Task: estimate the DD-PBE0 on HSE06 geometries result for Se on O's site in α-quartz SiO2 [P3221] (charge -1, spin 1/2, about C1 symmetry, nucleus: Se with 2 Si at 2.15 to 2.43 Å, part of the defect, 2.43 Å from the atom with the most spin) (remark: this charge is never the stable one).
Answer: spin-up minus spin-down electron count in the atom's Voronoi cell 0.234 electrons

Task: estimate the HSE06 hybrid DFT result for a V_O-Cl_O pair in monoclinic zirconia [P2_1/c, No. 14] (global-minimum configuration found for each charge state) (remark: the supercell may bias an open shell's anisotropy; not checked against measurements).
Answer: ΔEf (q = +2, EF = E_VBM) at a hydrostatic volume change ΔV/V0 = -1.5% 52 meV, ΔEf (q = +2, EF = E_VBM) at a hydrostatic volume change ΔV/V0 = +1.5% -103 meV, strain-induced shift in formation energy under +2% in-plane biaxial strain on (001), q = +2, EF = E_VBM -341 meV, ΔEf (q = +2, EF = E_VBM) at -1% strain under uniaxial stress along [100] -33 meV and ΔEf (q = +2, EF = E_VBM) at +1% strain under uniaxial stress along [100] 17 meV